crystal & case & functional & remark & result \\
\hline
a Ge dangling bond (backed by two Ge and one O) with P in place of the Ge near the interface of GeO2 on Ge(001) & 0.8 Å into the Ge from interface 1 & DFT (r2SCAN) & one site in one model; not checked against measurements & passivation reaction energy (negative if exothermic) exchanging atoms with black P and Ge (Fermi level at mid-gap of Ge) -0.54 eV \\
Ge dangling bond (backed by two Ge and one Si) with P in place of the Ge near the interface of SiO2 on relaxed Si0.25Ge0.75(001) & 0.5 Å deep in Si0.25Ge0.75, measured from interface 2 & HISS & one site in one model; not checked against measurements & passivation reaction energy (negative if exothermic) exchanging atoms with black P and Ge (Fermi level at mid-gap of Si0.25Ge0.75) -1.07 eV \\